Simulation summary

Compound & Space group & System & Functional & Result \\
\hline
MoNb3 & Fm-3m & spin-orbit: if heavy & r²SCAN & logarithmic moment ω_log of the Eliashberg spectral function at the r2SCAN level, after any spin-orbit correction 14.2 meV; clean-limit λ_L (r2SCAN, SOC-corrected where applicable) 31 nm; r2SCAN superconducting coherence length in the clean limit, including any spin-orbit correction 73 nm; superconducting gap variation across the Fermi surface (r2SCAN, SOC-corrected where applicable) 31 %; λ_ep⟨(ħω)²⟩ in r²SCAN, including any correction for spin–orbit coupling 283 meV² \\
zirconium monogermanide (ZrGe) & Cmcm & spin-orbit: if heavy & r²SCAN & logarithmic moment ω_log of the Eliashberg spectral function at the r2SCAN level, after any spin-orbit correction 17.9 meV; λ_ep⟨(ħω)²⟩ in r²SCAN, including any correction for spin–orbit coupling 106 meV² \\
Tc4MoSi3 & I4/mcm & spin-orbit: if heavy & r²SCAN & logarithmic moment ω_log of the Eliashberg spectral function at the r2SCAN level, after any spin-orbit correction 11.5 meV; clean-limit λ_L (r2SCAN, SOC-corrected where applicable) 101 nm; r2SCAN superconducting coherence length in the clean limit, including any spin-orbit correction 8 nm; superconducting gap variation across the Fermi surface (r2SCAN, SOC-corrected where applicable) 40 %; λ_ep⟨(ħω)²⟩ in r²SCAN, including any correction for spin–orbit coupling 421 meV² \\
CuPd2Li3H9 & P-3m1 & spin-orbit: if heavy & r²SCAN & logarithmic moment ω_log of the Eliashberg spectral function at the r2SCAN level, after any spin-orbit correction 53.8 meV; clean-limit λ_L (r2SCAN, SOC-corrected where applicable) 41 nm; r2SCAN superconducting coherence length in the clean limit, including any spin-orbit correction 93 nm; superconducting gap variation across the Fermi surface (r2SCAN, SOC-corrected where applicable) 34 %; λ_ep⟨(ħω)²⟩ in r²SCAN, including any correction for spin–orbit coupling 5664 meV² \\
YLa2 & P6_3/mmc & spin-orbit: if heavy & r²SCAN & logarithmic moment ω_log of the Eliashberg spectral function at the r2SCAN level, after any spin-orbit correction 6.1 meV; clean-limit λ_L (r2SCAN, SOC-corrected where applicable) 116 nm; r2SCAN superconducting coherence length in the clean limit, including any spin-orbit correction 5 nm; superconducting gap variation across the Fermi surface (r2SCAN, SOC-corrected where applicable) 36 %; λ_ep⟨(ħω)²⟩ in r²SCAN, including any correction for spin–orbit coupling 126 meV² \\
Ga2Zn2Ba & I4/mmm & spin-orbit: if heavy & r²SCAN & logarithmic moment ω_log of the Eliashberg spectral function at the r2SCAN level, after any spin-orbit correction 9.5 meV; clean-limit λ_L (r2SCAN, SOC-corrected where applicable) 46 nm; r2SCAN superconducting coherence length in the clean limit, including any spin-orbit correction 423 nm; superconducting gap variation across the Fermi surface (r2SCAN, SOC-corrected where applicable) 27 %; λ_ep⟨(ħω)²⟩ in r²SCAN, including any correction for spin–orbit coupling 96 meV² \\
Be2Pd & I4/mmm & spin-orbit: if heavy & r²SCAN & logarithmic moment ω_log of the Eliashberg spectral function at the r2SCAN level, after any spin-orbit correction 21.3 meV; clean-limit λ_L (r2SCAN, SOC-corrected where applicable) 32 nm; r2SCAN superconducting coherence length in the clean limit, including any spin-orbit correction 295 nm; superconducting gap variation across the Fermi surface (r2SCAN, SOC-corrected where applicable) 49 %; λ_ep⟨(ħω)²⟩ in r²SCAN, including any correction for spin–orbit coupling 620 meV² \\
LiMgAl6 & Fm-3m & spin-orbit: if heavy & r²SCAN & logarithmic moment ω_log of the Eliashberg spectral function at the r2SCAN level, after any spin-orbit correction 25.4 meV; clean-limit λ_L (r2SCAN, SOC-corrected where applicable) 26 nm; r2SCAN superconducting coherence length in the clean limit, including any spin-orbit correction 1193 nm; superconducting gap variation across the Fermi surface (r2SCAN, SOC-corrected where applicable) 24 %; λ_ep⟨(ħω)²⟩ in r²SCAN, including any correction for spin–orbit coupling 358 meV² \\
ScFeSi3 & I4mm & spin-orbit: if heavy & r²SCAN & logarithmic moment ω_log of the Eliashberg spectral function at the r2SCAN level, after any spin-orbit correction 23.4 meV; clean-limit λ_L (r2SCAN, SOC-corrected where applicable) 65 nm; r2SCAN superconducting coherence length in the clean limit, including any spin-orbit correction 270 nm; superconducting gap variation across the Fermi surface (r2SCAN, SOC-corrected where applicable) 67 %; λ_ep⟨(ħω)²⟩ in r²SCAN, including any correction for spin–orbit coupling 375 meV² \\
Mo2Ti2C3 & C2/m & spin-orbit: if heavy & r²SCAN & logarithmic moment ω_log of the Eliashberg spectral function at the r2SCAN level, after any spin-orbit correction 32.3 meV; clean-limit λ_L (r2SCAN, SOC-corrected where applicable) 57 nm; r2SCAN superconducting coherence length in the clean limit, including any spin-orbit correction 2560 nm; λ_ep⟨(ħω)²⟩ in r²SCAN, including any correction for spin–orbit coupling 715 meV² \\
Al3S4 & Fd-3m & spin-orbit: if heavy & r²SCAN & logarithmic moment ω_log of the Eliashberg spectral function at the r2SCAN level, after any spin-orbit correction 20.3 meV; clean-limit λ_L (r2SCAN, SOC-corrected where applicable) 53 nm; r2SCAN superconducting coherence length in the clean limit, including any spin-orbit correction 1879 nm; λ_ep⟨(ħω)²⟩ in r²SCAN, including any correction for spin–orbit coupling 361 meV² \\
NbZrCN & P4/nmm & spin-orbit: if heavy & r²SCAN & logarithmic moment ω_log of the Eliashberg spectral function at the r2SCAN level, after any spin-orbit correction 23.9 meV; London magnetic penetration depth of the defect-free crystal 43 nm; r2SCAN superconducting coherence length in the clean limit, including any spin-orbit correction 21 nm; superconducting gap variation across the Fermi surface (r2SCAN, SOC-corrected where applicable) 31 %; λ_ep⟨(ħω)²⟩ in r²SCAN, including any correction for spin–orbit coupling 1523 meV² \\
NiCoGe4 & P4/mmm & spin-orbit: if heavy & r²SCAN & logarithmic moment ω_log of the Eliashberg spectral function at the r2SCAN level, after any spin-orbit correction 16.8 meV; λ_ep⟨(ħω)²⟩ in r²SCAN, including any correction for spin–orbit coupling 129 meV² \\
CaC6 & P6/mmm & spin-orbit: if heavy & r²SCAN & logarithmic moment ω_log of the Eliashberg spectral function at the r2SCAN level, after any spin-orbit correction 25.7 meV; clean-limit λ_L (r2SCAN, SOC-corrected where applicable) 47 nm; r2SCAN superconducting coherence length in the clean limit, including any spin-orbit correction 27 nm; superconducting gap variation across the Fermi surface (r2SCAN, SOC-corrected where applicable) 46 %; λ_ep⟨(ħω)²⟩ in r²SCAN, including any correction for spin–orbit coupling 4674 meV²; clean-limit depairing current density 172 MA/cm² \\
molybdenum diboride (MoB2) & R-3m & spin-orbit: if heavy & r²SCAN & logarithmic moment ω_log of the Eliashberg spectral function at the r2SCAN level, after any spin-orbit correction 25.4 meV; clean-limit λ_L (r2SCAN, SOC-corrected where applicable) 45 nm; r2SCAN superconducting coherence length in the clean limit, including any spin-orbit correction 82 nm; superconducting gap variation across the Fermi surface (r2SCAN, SOC-corrected where applicable) 74 %; λ_ep⟨(ħω)²⟩ in r²SCAN, including any correction for spin–orbit coupling 981 meV² \\
ScNb2MoC3H & R3m & spin-orbit: if heavy & r²SCAN & logarithmic moment ω_log of the Eliashberg spectral function at the r2SCAN level, after any spin-orbit correction 35.9 meV; clean-limit λ_L (r2SCAN, SOC-corrected where applicable) 88 nm; r2SCAN superconducting coherence length in the clean limit, including any spin-orbit correction 14 nm; superconducting gap variation across the Fermi surface (r2SCAN, SOC-corrected where applicable) 46 %; λ_ep⟨(ħω)²⟩ in r²SCAN, including any correction for spin–orbit coupling 2258 meV² \\
RuGe & Pnma & spin-orbit: if heavy & r²SCAN & logarithmic moment ω_log of the Eliashberg spectral function at the r2SCAN level, after any spin-orbit correction 18.3 meV; clean-limit λ_L (r2SCAN, SOC-corrected where applicable) 70 nm; r2SCAN superconducting coherence length in the clean limit, including any spin-orbit correction 865 nm; λ_ep⟨(ħω)²⟩ in r²SCAN, including any correction for spin–orbit coupling 173 meV² \\
Ti2CO & R-3m & spin-orbit: if heavy & r²SCAN & logarithmic moment ω_log of the Eliashberg spectral function at the r2SCAN level, after any spin-orbit correction 36.1 meV; clean-limit λ_L (r2SCAN, SOC-corrected where applicable) 41 nm; r2SCAN superconducting coherence length in the clean limit, including any spin-orbit correction 422 nm; superconducting gap variation across the Fermi surface (r2SCAN, SOC-corrected where applicable) 58 %; λ_ep⟨(ħω)²⟩ in r²SCAN, including any correction for spin–orbit coupling 811 meV²; thermodynamic critical field H_c at 0 K 15 mT \\
CuBa & P6_3/mmc & spin-orbit: if heavy & r²SCAN & logarithmic moment ω_log of the Eliashberg spectral function at the r2SCAN level, after any spin-orbit correction 8.5 meV; λ × mean-squared phonon energy 20 meV² \\
ZnSc3O & Pm-3m & spin-orbit: if heavy & r²SCAN & logarithmic moment ω_log of the Eliashberg spectral function at the r2SCAN level, after any spin-orbit correction 26.8 meV; λ_ep⟨(ħω)²⟩ in r²SCAN, including any correction for spin–orbit coupling 207 meV² \\
Zr2YN3 & P4/nmm & spin-orbit: if heavy & r²SCAN & logarithmic moment ω_log of the Eliashberg spectral function at the r2SCAN level, after any spin-orbit correction 26.9 meV; London magnetic penetration depth of the defect-free crystal 42 nm; r2SCAN superconducting coherence length in the clean limit, including any spin-orbit correction 54 nm; superconducting gap variation across the Fermi surface (r2SCAN, SOC-corrected where applicable) 80 %; λ_ep⟨(ħω)²⟩ in r²SCAN, including any correction for spin–orbit coupling 1046 meV² \\
Tc4ZrSc & P6_3mc & spin-orbit: if heavy & r²SCAN & logarithmic moment ω_log of the Eliashberg spectral function at the r2SCAN level, after any spin-orbit correction 14.8 meV; clean-limit λ_L (r2SCAN, SOC-corrected where applicable) 76 nm; r2SCAN superconducting coherence length in the clean limit, including any spin-orbit correction 13 nm; superconducting gap variation across the Fermi surface (r2SCAN, SOC-corrected where applicable) 28 %; λ_ep⟨(ħω)²⟩ in r²SCAN, including any correction for spin–orbit coupling 361 meV²; thermodynamic critical field H_c at 0 K 247 mT \\
Nb2Ti2C3Cl2 & P-3m1 & spin-orbit: if heavy & r²SCAN & logarithmic moment ω_log of the Eliashberg spectral function at the r2SCAN level, after any spin-orbit correction 23.2 meV; clean-limit λ_L (r2SCAN, SOC-corrected where applicable) 73 nm; r2SCAN superconducting coherence length in the clean limit, including any spin-orbit correction 38 nm; superconducting gap variation across the Fermi surface (r2SCAN, SOC-corrected where applicable) 29 %; λ_ep⟨(ħω)²⟩ in r²SCAN, including any correction for spin–orbit coupling 898 meV² \\
Ga3S4 & P-3m1 & spin-orbit: if heavy & r²SCAN & logarithmic moment ω_log of the Eliashberg spectral function at the r2SCAN level, after any spin-orbit correction 12.0 meV; clean-limit λ_L (r2SCAN, SOC-corrected where applicable) 121 nm; r2SCAN superconducting coherence length in the clean limit, including any spin-orbit correction 27 nm; superconducting gap variation across the Fermi surface (r2SCAN, SOC-corrected where applicable) 35 %; λ_ep⟨(ħω)²⟩ in r²SCAN, including any correction for spin–orbit coupling 328 meV² \\
Nb13Ge3 & Fm-3 & spin-orbit: if heavy & r²SCAN & logarithmic moment ω_log of the Eliashberg spectral function at the r2SCAN level, after any spin-orbit correction 18.4 meV; clean-limit λ_L (r2SCAN, SOC-corrected where applicable) 102 nm; r2SCAN superconducting coherence length in the clean limit, including any spin-orbit correction 7 nm; superconducting gap variation across the Fermi surface (r2SCAN, SOC-corrected where applicable) 46 %; λ_ep⟨(ħω)²⟩ in r²SCAN, including any correction for spin–orbit coupling 477 meV² \\
C49 titanium disilicide & Cmcm & spin-orbit: if heavy & r²SCAN & logarithmic moment ω_log of the Eliashberg spectral function at the r2SCAN level, after any spin-orbit correction 32.2 meV; λ_ep⟨(ħω)²⟩ in r²SCAN, including any correction for spin–orbit coupling 276 meV² \\
Pd6PH3 & P4mm & spin-orbit: if heavy & r²SCAN & logarithmic moment ω_log of the Eliashberg spectral function at the r2SCAN level, after any spin-orbit correction 24.6 meV; clean-limit λ_L (r2SCAN, SOC-corrected where applicable) 58 nm; r2SCAN superconducting coherence length in the clean limit, including any spin-orbit correction 87 nm; superconducting gap variation across the Fermi surface (r2SCAN, SOC-corrected where applicable) 117 %; λ_ep⟨(ħω)²⟩ in r²SCAN, including any correction for spin–orbit coupling 1008 meV² \\
NbGe2 & Fddd & spin-orbit: if heavy & r²SCAN & logarithmic moment ω_log of the Eliashberg spectral function at the r2SCAN level, after any spin-orbit correction 17.2 meV; clean-limit λ_L (r2SCAN, SOC-corrected where applicable) 65 nm; r2SCAN superconducting coherence length in the clean limit, including any spin-orbit correction 451 nm; superconducting gap variation across the Fermi surface (r2SCAN, SOC-corrected where applicable) 55 %; λ_ep⟨(ħω)²⟩ in r²SCAN, including any correction for spin–orbit coupling 180 meV² \\
Nb4BAs3 & P6_3/mmc & spin-orbit: if heavy & r²SCAN & logarithmic moment ω_log of the Eliashberg spectral function at the r2SCAN level, after any spin-orbit correction 25.9 meV; λ_ep⟨(ħω)²⟩ in r²SCAN, including any correction for spin–orbit coupling 202 meV² \\
In5O2 & P-3m1 & spin-orbit: if heavy & r²SCAN & logarithmic moment ω_log of the Eliashberg spectral function at the r2SCAN level, after any spin-orbit correction 6.4 meV; clean-limit λ_L (r2SCAN, SOC-corrected where applicable) 41 nm; r2SCAN superconducting coherence length in the clean limit, including any spin-orbit correction 142 nm; superconducting gap variation across the Fermi surface (r2SCAN, SOC-corrected where applicable) 22 %; λ_ep⟨(ħω)²⟩ in r²SCAN, including any correction for spin–orbit coupling 121 meV² \\